DFT results

crystal	case	method	remark	initial-state Ga 1s binding-energy shift (relative to its element's mean in the defect-free film) [eV]	initial-state Ga 1s binding-energy shift (relative to the same atom without the defect) [eV]
InGaZnO4 quenched into the amorphous state at 270 K ps⁻¹	Ga atom (neighbours O at 1.84, 1.86, 2.01 and 2.13 Å; H at 1.65 Å; nearest metal Zn at 3.00 Å; 1.65 Å from the defect) at an O vacancy holding two H (charge +2; as one H on metal and a hydroxyl; the missing O was bonded to 2 In, 1 Ga and 1 Zn; nearest metals Ga at 1.7 Å, Zn at 2.2 Å, In at 2.3 Å, In at 2.3 Å and In at 3.7 Å)	r²SCAN	not checked against measurements; a learned potential made the glass; without the cell's charged background, about 0.2 eV higher per unit of positive charge; with the core hole its sign may differ	0.80	0.94